At the HSE12 level, Cl$_{2}$IV in Cmcm, no. 63 shows a maximum local spin moment of 1.930 μB.